Computed values

MACE-MPA-0+D3(BJ) (machine-learned potential) run on rhombohedral hafnium titanium oxide Hf3TiO8 in R-3m, at 8 GPa finished: volume = 10.0 Å³ per atom